Calculations on MgCo7Si16 (Fm-3m, No. 225) with r2SCAN yield a modulus of rigidity of 67 GPa and a Young's modulus of 178 GPa. With r2SCAN, we obtain for RePt2 (Immm, No. 71) a modulus of rigidity of 158 GPa and a Young's modulus of 409 GPa. With r2SCAN+D4, we obtain for Ta3NbSe2 (P4mm) a modulus of rigidity of 47 GPa and a Young's modulus of 117 GPa. Calculations on BaLa2Mn6Si6 (I4/mmm, No. 139) with r2SCAN yield a modulus of rigidity of 55 GPa and a Young's modulus of 129 GPa. Calculations on PbDy2Te4 (P2/m, No. 10) with r2SCAN+rVV10 yield a modulus of rigidity of 24 GPa and a Young's modulus of 60 GPa. Calculations on SmCu2Si2 (I4/mmm, No. 139) with r2SCAN yield a modulus of rigidity of 81 GPa and a Young's modulus of 199 GPa. With r2SCAN, we obtain for YNbSi (P4/nmm, No. 129) a modulus of rigidity of 55 GPa and a Young's modulus of 140 GPa. With r2SCAN, we obtain for Y2CuGeBi (P63/mmc, No. 194) a modulus of rigidity of 48 GPa and a Young's modulus of 119 GPa. With r2SCAN, we obtain for TiGeSi (Cmcm) a modulus of rigidity of 93 GPa and a Young's modulus of 223 GPa. With r2SCAN, we obtain for Mo6Ni7 (R-3m, No. 166) a modulus of rigidity of 110 GPa and a Young's modulus of 288 GPa. Calculations on Cu16Mg8FeSn7Te32 (I-42m, No. 121) with r2SCAN+rVV10 yield a modulus of rigidity of 17 GPa and a Young's modulus of 47 GPa. With r2SCAN, we obtain for Mg2Ta3WN6 (P63/mcm, No. 193) a modulus of rigidity of 195 GPa and a Young's modulus of 478 GPa. Calculations on CaTl2Bi (P4/mmm) with r2SCAN+rVV10 yield a modulus of rigidity of 15 GPa and a Young's modulus of 41 GPa. Calculations on Cu5Sn2Te7 (C2) with r2SCAN yield a modulus of rigidity of 22 GPa and a Young's modulus of 57 GPa. With r2SCAN, we obtain for Y3Mg2Tl (P-3m1, No. 164) a modulus of rigidity of 30 GPa and a Young's modulus of 75 GPa. Calculations on luzonite-type InGa3P4 (P-43m) with r2SCAN+rVV10 yield a modulus of rigidity of 49 GPa and a Young's modulus of 124 GPa. Calculations on kagome CoSn with PBEsol yield a modulus of rigidity of 81 GPa and a Young's modulus of 204 GPa. With PBEsol, we obtain for ScZr5N4 (C2/m, No. 12) a modulus of rigidity of 93 GPa and a Young's modulus of 239 GPa. With r2SCAN, we obtain for Cu2CdO3 (Pmmn) a modulus of rigidity of 32 GPa and a Young's modulus of 85 GPa. Calculations on ScRh4In3 (I4/mmm, No. 139) with LDA yield a modulus of rigidity of 61 GPa and a Young's modulus of 165 GPa. With r2SCAN, we obtain for V2RuPt (I4/mmm, No. 139) a modulus of rigidity of 106 GPa and a Young's modulus of 277 GPa. With r2SCAN, we obtain for Sr2SnO4 (P42/ncm, No. 138) a modulus of rigidity of 57 GPa and a Young's modulus of 148 GPa. With r2SCAN, we obtain for Sr5Cu2O8 (I4/mmm, No. 139) a modulus of rigidity of 48 GPa and a Young's modulus of 125 GPa. With r2SCAN+rVV10, we obtain for NdAgSn (P63mc, No. 186) a modulus of rigidity of 45 GPa and a Young's modulus of 113 GPa.